crystal  space group  theory  magnetic anisotropy constant [MJ/m³]  magnetic anisotropy energy [meV per magnetic atom]
Ta₄VFe₃  Pmmm, No. 47  r2SCAN + SOC  3.37  0.82